[DFT (PBEsol)] orthorhombic Ca₄AlGa₃O₁₀ (space group Fmm2): polycrystalline shear wave velocity = 3.764 km/s, θD from the mean sound velocity = 546.6 K
[DFT (LDA)] monoclinic Rb₂LiTlI₄ (space group P2/m): polycrystalline shear wave velocity = 1.258 km/s, θD from the mean sound velocity = 124.5 K
[MACE-MPA-0+D3(BJ) (machine-learned potential)] monoclinic Ba₄Tl₃InBi₃As (space group Cm): polycrystalline shear wave velocity = 1.483 km/s, θD from the mean sound velocity = 147.0 K
[DFT (PBEsol)] ZnPd2In (space group P4/mmm): polycrystalline shear wave velocity = 2.010 km/s, θD from the mean sound velocity = 270.8 K
[EAM (force field)] orthorhombic Mg₃ZrTi₂Pd₆ (space group Immm): polycrystalline shear wave velocity = 2.140 km/s, θD from the mean sound velocity = 277.4 K
[Stillinger-Weber (force field)] tetragonal Cd₂HgZnSe₄ (space group I4̄): polycrystalline shear wave velocity = 2.087 km/s, θD from the mean sound velocity = 232.5 K
[DFT (PBEsol)] triclinic CaMg₂Al₂Se₆ (space group P1): polycrystalline shear wave velocity = 1.848 km/s, θD from the mean sound velocity = 204.4 K
[SevenNet-l3i5 (machine-learned potential)] monoclinic AuGaSeS (space group C2): polycrystalline shear wave velocity = 1.128 km/s, θD from the mean sound velocity = 126.9 K
[DFT (PBEsol)] orthorhombic Mg₂La₃ScZr₂O₂ (space group Fmmm): polycrystalline shear wave velocity = 2.734 km/s, θD from the mean sound velocity = 326.1 K
[DFT (PBEsol)] monoclinic Ba₄SrAu₂S₇O (space group Cm): polycrystalline shear wave velocity = 1.559 km/s, θD from the mean sound velocity = 177.6 K
[DFT (PBEsol)] trigonal Al₃PAsSb (space group P3m1): polycrystalline shear wave velocity = 3.201 km/s, θD from the mean sound velocity = 367.9 K
[hybrid DFT (HSE06)] rhombohedral MnCo₂Al₄ (space group R3̄m) (remark: not the ground state): polycrystalline shear wave velocity = 4.100 km/s, θD from the mean sound velocity = 571.6 K